Q: What does LDA on r²SCAN+rVV10 geometries give for a free-standing Hf0.5Zr0.5O2 slab (parent phase: polar orthorhombic Pca21, orientation: (111), cation layers: 5) (polarization along the c axis, alternating Hf/Zr layers, coverage of 2 H2O per 45 Å² on each surface) (remark: not checked against measurements; includes the effect of the field from its faces' net charge)?
A: The surface excess energy per unit area relative to the parent crystal and gaseous H2O at 0 K, averaged over both sides is 0.303 J/m² and the ΔE vs. bulk m-phase (P21/c) and free H2O at 0 K is 129.1 meV per cation.